Computed values

Ti5Ru6Al (Immm), neutral C at an interstitial site (C_{i}), supercell of 24 atoms / r2SCAN+SOC / density of states within about 0.4 eV of the Fermi energy 0.342 states/eV per atom
C15 ZrFe2 (Fd-3m), neutral Zr vacancy, 24-atom cell / PBEsol / density of states within about 0.4 eV of the Fermi energy 0.987 states/eV per atom / spin polarisation near the Fermi level -9.71 % / net magnetic moment of the simulation cell (spin only) 22.57 μB / largest atomic spin magnetic moment 1.829 μB
Sr2IrPdO6 (P-1), neutral Li at an interstitial site (Li_{i}), supercell of 30 atoms / OFR2 / density of states within about 0.4 eV of the Fermi energy 0.684 states/eV per atom / spin polarisation near the Fermi level 0.04 % / net magnetic moment of the simulation cell (spin only) 1.119 μB / largest atomic spin magnetic moment 0.163 μB
LaPTe (Pnma), (010) slab, 8.0 Å thick film / optPBE-vdW / IP 4.60 eV